Calculated properties

4H-SiC (space group P63mc), Sc on Si's site next to interstitial O, 4H polytype, charge +1, C1 but nearly Cs symmetry, local vibrational mode: the 2nd highest of 2, mostly of atoms other than the defect's O / PBEsol at r²SCAN's lattice (remark: the ground state's spin is unsure; may lie within the host's longitudinal optical band) / harmonic wavenumber: 937 cm-1
α-cristobalite SiO2(101) with 4.9 single silanols per nm², band of the bend of CH bonded to two C and Ru (mixed with the C-C stretch of CH3 bonded to C; C-C stretch of CH2 bonded to C and Ru; the higher in wavenumber of 2 such; one mode per cell) at the reacting site after the step O-H* + Ru(EtCp)(dmpd) → O-Ru(dmpd)* + EtCpH (dmpd = 2,4-dimethylpentadienyl), 1.6 nm² cell / r²SCAN+rVV10 (remark: such values missed their lab check in r2SCAN+rVV10; the product may have lower forms) / harmonic wavenumber: 1210 cm-1
adsorbate-free Ru(0001), band of the rock of CH3 bonded to C (mixed with the antisymmetric N-C stretch of CH bonded to two C and N; the highest in wavenumber of 5 such; 2 modes per cell) at the reacting site after the step SiH3(NiPr2) → SiH3* + NiPr2*, cell area 1.0 nm² / r²SCAN+rVV10 (remark: such values missed their lab check in r2SCAN+rVV10; the product may have lower forms) / harmonic wavenumber (intensity-weighted mean): 1172 cm-1
amorphous InGaZnO4 with a surface OH density of 6.9 nm⁻², band of the Ga-O stretch of OH bonded to two Ga (the higher in wavenumber of 2 such; one mode per cell) at the reacting site after the step O-GaMe2* + H2O → O-GaMe(OH)* + CH4 (earlier: GaMe3 binds at O-H and loses Me as CH4), cell area 1.2 nm² / DFT-PBEsol (remark: such values missed their lab check in r2SCAN+rVV10; one small patch, and a learned potential made the glass; the product may have lower forms) / harmonic wavenumber: 484 cm-1
cubic yttrium oxide, Si_Y-H_i associate, charge +2, C1 symmetry, local vibrational mode: the highest of 7, mainly a stretch of O-H / RPBE at r²SCAN's lattice (remark: rough, as the stretch pulls hard on its neighbours) / harmonic wavenumber: 3209 cm-1
hydroxylated hexagonal La2O3(0001), with 10.0 OH per nm², band of the O-H stretch of OH bonded to three La (the higher in wavenumber of 2 such; one mode per cell) at the reacting site before the step O-H* + O-HfCl3* → (O)2HfCl2* + HCl (earlier: HfCl4 binds at O-H and loses Cl as HCl), 1.2 nm² cell / DFT-PBEsol (remark: such values missed their lab check in r2SCAN+rVV10; one of several forms of this termination) / harmonic wavenumber: 3711 cm-1
wurtzite gallium nitride, Na_Ga, charge +1, C3v symmetry, local vibrational mode: the 3rd highest of 3, mostly of atoms other than the defect's Na, in a phonon gap / PBEsol at r²SCAN's lattice (remark: its lab check passed, but had no case like this; the ground state's spin is unsure) / harmonic wavenumber: 440 cm-1
ZB ZnS(110) at a coverage of 1 H2S per top-layer Zn (2/3 as H2S*, 1/3 as SH* + H*), band of the S-H stretch of weakly hydrogen-bonded SH bonded to three Zn (2 modes per cell), cell area 1.2 nm² / r²SCAN+rVV10 / harmonic wavenumber (intensity-weighted mean): 2566 cm-1 / harmonic wavenumber with D in place of H: 1843 cm-1
adsorbate-free Mo(110), band of the antisymmetric stretch of H bonded to Mo and Si (mixed with the symmetric stretch of H bonded to Mo and Si; 2 modes per cell) at the reacting site after the step SiH3(NiPr2) → SiH3* + NiPr2*, cell area 1.1 nm² / rev-vdW-DF2 (remark: such values missed their lab check in r2SCAN+rVV10; the product may have lower forms) / harmonic wavenumber (intensity-weighted mean): 1004 cm-1
hydroxylated α-Al2O3(0001), with 15.3 bridging OH per nm², band of the O-H stretch of hydrogen-bonded OH bonded to two Al (the higher in wavenumber of 2 such; one mode per cell) at the reacting site before the step O-SiMe3* + ZnEt2 → O-ZnEt* + SiMe3Et (earlier: SiMe3(NMe2) binds at O-H and loses NMe2 as HNMe2), 1.4 nm² cell / r²SCAN+rVV10 (remark: such values missed their lab check in r2SCAN+rVV10) / harmonic wavenumber: 3861 cm-1 / harmonic wavenumber with D in place of H: 2809 cm-1
otherwise H-passivated Ge(001)-(2×1) surface, band of the symmetric Ge-H stretch of GeH3 bonded to Ge (2 modes per cell) at the reacting site after the step Ge2H6(g) → GeH3* + GeH3* (at the two atoms of one dimer (bare Ge and bare Ge)), cell area 2.6 nm² / r²SCAN+rVV10 (remark: the product may have lower forms) / harmonic wavenumber (intensity-weighted mean): 2117 cm-1 / anharmonic wavenumber (Morse estimate): 2039 cm-1 / harmonic wavenumber with D in place of H: 1501 cm-1
cubic indium phosphide (space group No. 216), N_P-v_P associate, charge -1, C1 symmetry, local vibrational mode: the 3rd highest of 3 / PBEsol at r²SCAN's lattice / harmonic wavenumber (64-site cell, one k-point): 364 cm-1
β-Si3N4(0001) covered with NH2 (6.0 nm⁻²) and NH (6.0 nm⁻²), band of the antisymmetric N-H stretch of NH2 bonded to Hf (2 modes per cell) at the reacting site after the step N-Hf(NH2)(NEtMe)2* + NH3 → N-Hf(NH2)2(NEtMe)* + HNEtMe (earlier: Hf(NEtMe)4 binds at N-H and loses NEtMe as HNEtMe, then NH3 replaces the grafted group's NEtMe with NH2, releasing HNEtMe), cell area 1.5 nm² / rev-vdW-DF2 (remark: such values missed their lab check in r2SCAN+rVV10; the product may have lower forms) / harmonic wavenumber (intensity-weighted mean): 3479 cm-1
zinc-blende boron nitride, v_N-H_i associate, charge 0, C3v symmetry, local vibrational mode: the only one, mainly a stretch of B-H / HSE06 at r²SCAN's lattice / harmonic wavenumber: 3230 cm-1
beta-gallium oxide, Be_Ga-Cl_O associate, charge +2, at a 4-fold site of Ga and a 3-fold site of O, C1 symmetry, local vibrational mode: the 2nd highest of 2 / RPBE at r²SCAN's lattice (remark: its lab check passed, but had no case like this; the ground state's spin is unsure; may lie within the host's longitudinal optical band) / harmonic wavenumber: 864 cm-1
clean GaAs(110), band of the Mo-Cl stretch of Cl bonded to Mo (one mode per cell) at the reacting site after the step MoO2Cl2 → MoO2Cl* + Cl*, cell area 1.4 nm² / DFT-PBEsol (remark: the product may have lower forms) / harmonic wavenumber: 445 cm-1
Si(111), with one OH on each top Si atom, band of the O-H stretch of OH bonded to Hf and Si (2 modes per cell) at the reacting site after the step O-H* + HfCl4 → O-HfCl3* + HCl, 1.2 nm² cell / rev-vdW-DF2 (remark: an idealized termination; the product may have lower forms) / harmonic wavenumber (intensity-weighted mean): 3549 cm-1
adsorbate-free Cu(111), band of the C-C stretch of CH bonded to two C and Cu (mixed with the C-C stretch of CH bonded to two C; the lower in wavenumber of 2 such; one mode per cell) at the reacting site after the step RuCp2 → Ru(C5H5)* + C5H5*, cell area 0.9 nm² / rev-vdW-DF2 (remark: such values missed their lab check in r2SCAN+rVV10; the product may have lower forms) / harmonic wavenumber: 1071 cm-1
wurtzite beryllium oxide, F_O-H_i associate, charge 0, Cs symmetry, local vibrational mode: the 3rd highest of 3, a bend or wag of H across its bonds to Be and Be / HSE06 at r²SCAN's lattice / harmonic wavenumber: 1242 cm-1
aminated monoclinic HfO2(001) with 3.8 bridging NH2 and 3.8 bridging OH per nm², band of the bend of OH bonded to two Hf (the 2nd highest in wavenumber of 3 such; one mode per cell) at the reacting site after the step N-H* + HfCl4 → N-HfCl3* + HCl, cell area 1.1 nm² / DFT-PBEsol (remark: such values missed their lab check in r2SCAN+rVV10; the product may have lower forms) / harmonic wavenumber: 1224 cm-1
monoclinic ZrO2 (space group P21/c), Si on Zr's site next to interstitial F, charge -1, C1 symmetry, local vibrational mode: the 2nd highest of 4, mainly a stretch of O-Si / RPBE at r²SCAN's lattice (remark: its lab check passed, but had no case like this) / harmonic wavenumber: 1013 cm-1
zinc-blende gallium phosphide, Mg_Ga-Si_Ga associate, charge 0, Cs symmetry, further mode above the host's phonon bands: the 2nd highest of 3, largest on a Mg with 4 P as neighbours / DFT-r2SCAN / harmonic wavenumber: 416 cm-1
alpha-quartz germanium dioxide (space group No. 152), Y_Ge-H_i associate, charge 0, C1 symmetry, local vibrational mode: the highest of 4, mainly a stretch of O-H / RPBE at r²SCAN's lattice / harmonic wavenumber (72-site cell, one k-point): 3283 cm-1
wurtzite AlN (space group P63mc), B on Al's site next to C on N's site, charge -1, Cs symmetry, local vibrational mode: the only one, shared by the defect's B and C / PBEsol at r²SCAN's lattice (remark: may lie within the host's longitudinal optical band) / harmonic wavenumber: 918 cm-1